DFT results

crystal & symmetry & method & volume [Å³ per atom] \\
\hline
manganese gallium aluminum sulfide (MnGaAlS$_{4}$) & No. 156 & r2SCAN+rVV10 & 20.5 \\
Y4Cu4O9 & Pmm2 & r2SCAN+U & 14.6 \\
calcium copper oxide (CaCuO$_{2}$) & No. 5 & r2SCAN+U & 13.5 \\
intermetallic Mn$_{3}$Ni$_{4}$Ga & No. 123 & DFT (r2SCAN) & 12.3 \\
PmTaBr8 & P-1 & r2SCAN+rVV10 & 30.9 \\
niobium nitride (Nb$_{5}$N$_{4}$) & No. 6 & DFT (r2SCAN) & 12.1 \\
Tl2Mn2(SO4)3 & P213 & r2SCAN+U+rVV10 & 13.8 \\
yttrium indium selenide (YInSe$_{2}$) & No. 166 & r2SCAN+rVV10 & 28.0 \\